DFT results

Crystal & System & Theory & Remark & Result \\
\hline
amorphous indium zinc oxide with an atomic In:Zn ratio of 1:3 & In atom (neighbours O at 2.09, 2.12, 2.14, 2.19 and 2.23 Å; nearest metal Zn at 2.98 Å; 2.37 Å from the defect) at an O vacancy holding one H (charge 0; as H on metal; the missing O was bonded to 2 In and 2 Zn; nearest metals Zn at 2.0 Å, In at 2.1 Å, In at 2.4 Å, Zn at 3.0 Å and Zn at 3.1 Å) & LAK on r2SCAN geometries & a learned potential made the glass; this form is never the stable one in HSE06 & s-like net spin within the atom's PAW radius -0.001 electrons; l = 1 projected spin population in the atom's PAW augmentation sphere -0.001 electrons; on-site d spin population (PAW sphere) 0.000 electrons \\
amorphous gallium zinc oxide with an atomic Ga:Zn ratio of 1:5 & Zn atom (neighbours O at 1.96, 1.97, 1.99 and 2.07 Å; H at 1.73 Å; nearest metal Zn at 2.93 Å; 1.73 Å from the defect) at interstitial H (charge 0; as H on metal; nearest metals Zn at 1.7 Å, Zn at 1.8 Å, Zn at 2.4 Å, Zn at 2.7 Å and Zn at 3.4 Å) & HSE06 on r2SCAN geometries & a learned potential made the glass; the structure isn't a minimum in HSE06; this form is never the stable one in HSE06 & s-like net spin within the atom's PAW radius -0.015 electrons; l = 1 projected spin population in the atom's PAW augmentation sphere -0.001 electrons; on-site d spin population (PAW sphere) 0.084 electrons \\
bcc Mo & substitutional Zn & RPBE & the same calculation in PBEsol missed its lab check & one third of the trace of the isotropic elastic dipole tensor, Tr(P)/3 (positive if the defect expands the lattice) -2.0 eV \\
β-ZrF$_4$(100) bearing one additional ZrF$_4$ unit & reaction Zr* + 4 F* + H(Me2amd)(g) → ZrF3(Me2amd)(g) + HF(g) (Me2amd = N,N'-dimethylacetamidinate) at the added Zr atom (originally bonded to 6 F), 1.54 nm² surface cell & rev-vdW-DF2//r2SCAN+rVV10 & r2SCAN+rVV10 missed its lab check on which materials etch & total reaction energy per atom removed 1.68 eV \\